Computed values

1. (010)-oriented Ir₄In₃GaB₂ surface (C2, #5): BEEF-vdW, on RPBE's structures E_ads(H) from BEEF-vdW -0.11 eV